| formula | symmetry | case | method | remark | result |
|---|---|---|---|---|---|
| HfCu<sub>4</sub>Al | #216 | - | MACE-MPA-0 (machine-learned potential) | - | B<sub>0</sub> 139 GPa |
| monoclinic BaHf3Se8Sr | Cm | at the lattice parameters of BaSrHf3S8 | HSE06 | without LO-TO splitting | highest optical phonon frequency at Γ 245 cm^-1 |